the surface step ZrCl$_{2}$* + H* → ZrCl* + HCl* on the Al-terminated (110) surface of D0_23 ZrAl$_{3}$ was studied in harmonic transition-state theory on r2SCAN+rVV10//rev-vdW-DF2 (remark: the same calculation in rev-vdW-DF2 missed its lab check on barriers; a lower minimum lies just before the saddle), where its base-10 logarithm of the per-site forward rate constant in s⁻¹ at 200 °C and unit coverages equals -9.0, its base-10 logarithm of the per-site forward rate constant in s⁻¹ at 300 °C and unit coverages equals -5.0 and its base-10 logarithm of the per-site forward rate constant in s⁻¹ at 400 °C and unit coverages equals -2.2.
the decomposition of chemisorbed or physisorbed HfH(NH) to surface-bound Hf(NH) and H on Hf/N-terminated HfN(100) was studied in harmonic transition-state theory on rev-vdW-DF2 (remark: this method missed its lab check on barriers), where its log10 of the rate constant of the forward reaction in s⁻¹ at 200 °C equals 2.8, its log10 of the rate constant of the forward reaction in s⁻¹ at 300 °C equals 4.7, its log10 of the rate constant of the forward reaction in s⁻¹ at 400 °C equals 6.0 and its log10 of the reverse rate constant in s⁻¹ at 300 °C, per site at unit coverages equals 10.7.
the reaction CH$_{3}$CH$_{2}$I* → CH$_{3}$CHI* + H* on Ru(0001) precovered with 1.3 hfac per nm² (1.59 nm² cell, hfac: hexafluoroacetylacetonate) was studied in harmonic transition-state theory on RPBE//rev-vdW-DF2 (remark: only an estimate, as no saddle converged; further bonds break past the saddle), where its log10 of the rate constant of the forward reaction in s⁻¹ at 200 °C equals 3.2, its log10 of the rate constant of the forward reaction in s⁻¹ at 300 °C equals 4.8, its log10 of the rate constant of the forward reaction in s⁻¹ at 400 °C equals 6.0 and its log10 of the reverse rate constant in s⁻¹ at 300 °C, per site at unit coverages equals 6.8.
Within harmonic transition-state theory on RPBE//rev-vdW-DF2, the reaction Cu(hfac)(cod)* → Cu(cod)* + hfac* on Al/Cu-terminated θ-CuAl2(101) (cod: 1,5-cyclooctadiene, hfac: hexafluoroacetylacetonate) (remark: it probably has a faster way to split) is found to have a log10 of the rate constant of the forward reaction in s⁻¹ at 200 °C of 12.5, a log10 of the rate constant of the forward reaction in s⁻¹ at 300 °C of 12.6, a log10 of the rate constant of the forward reaction in s⁻¹ at 400 °C of 12.8 and a log10 of the reactive sticking coefficient at 300 °C of -4.5.